Simulation summary

Ta2Si (ditantalum silicide) in I4/mcm, (3 1 0)-oriented surface
functional: r2SCAN
work function Φ: 4.25 eV

K3InP2 in Ibam
functional: HSE06
computed direct gap Eg^dir: 1.53 eV
computed SOC-corrected band gap: 1.51 eV
mass per unit volume: 2.57 g/cm³
energy above the convex hull of competing phases: -28 meV atom⁻¹
expt.: density = 2.58 g/cm³ (orthorhombic, X-ray density)

SrSc2Pt3 in Pnma, (0 0 1)-oriented surface
functional: r2SCAN
work function Φ: 3.17 eV

C6Te2F12 in P21/c, (0 0 1)-oriented surface
functional: r2SCAN
surface energy: 0.03 J/m2